{"compound": "clean (110) surface of molybdenum", "system": "tricarbonyl(cycloheptatriene)molybdenum adsorbed on a full inhibitor layer of bis(dimethylamino)dimethylsilane (bound by SiMe2(NMe2)2 → SiC6H17N2* + ½ H2; 2.0 per nm²), 1.54 nm² periodic slab, gas held at 10 Pa", "method": "transition-state theory on r²SCAN+rVV10", "remark": "not checked against measurements; it binds more strongly between the inhibitors; with estimated vibrations", "log10 of the equilibrium site occupancy (fraction of sites) by the intact molecule at 250 °C, neglecting reactions": -7.9}
{"compound": "quartz (SiO2)", "space_group": "P3_221", "system": "Zn_Si, N↑ − N↓ equivalent to 1 μB at q = +1 and 0 μB at q = 0, higher-lying local minimum at q = +1", "method": "r2SCAN", "remark": "it has rearranged away from the named sites; the same atoms are lower as another defect; the spin is unsure; one vibration describes it poorly; such values missed their lab check", "effective phonon energy ħΩ in charge state +1, along the +1/0 configuration coordinate [meV]": 15, "Huang–Rhys factor in charge state 0, starting from the geometry of charge state +1": 49, "effective phonon energy ħΩ in charge state 0, along the +1/0 configuration coordinate [meV]": 14, "emission linewidth at 0 K for electron capture by the +1 charge state [eV]": 0.51}
{"compound": "InGaZnO4", "space_group": "P2/m", "system": "N on O's site next to Si on Ga's site, Ga and Zn ordered in rows, charge +1, spin 1/2, on the O site with 2 Ga and 2 Zn at a mean 2.03 Å, about C1 symmetry, nucleus: Si with 3 O at 1.64 to 1.69 Å and 1 N at 1.76 Å, part of the defect, 1.76 Å from the atom with the most spin", "method": "PBEsol on HSE06 geometries", "spin-up minus spin-down electron count in the atom's Voronoi cell [electrons]": -0.003}
{"compound": "isolated Cu adatom on Co(0001) whose top layer contains Sn at a fraction of 1/4", "method": "RPBE", "remark": "the added element's arrangement is assumed", "adatom–Co bond length (shortest) at the most stable site [Å]": 2.47, "elevation above the unadsorbed surface's outermost atom at the energetically lowest site [Å]": 1.09, "net atomic charge from Bader analysis at the most stable site [e]": -0.01, "absolute Hirshfeld spin moment of the adatom at its most stable site [μ_B]": 0.02}